First-principles data

HfGeSi2O8 (Immm, no. 71) was studied in GW (G₀W₀@PBE), where its theoretical Eg equals 4.7 eV.

Within GW (G₀W₀@PBE), Zn2SSe (P3m1) is found to have a theoretical Eg of 2.4 eV.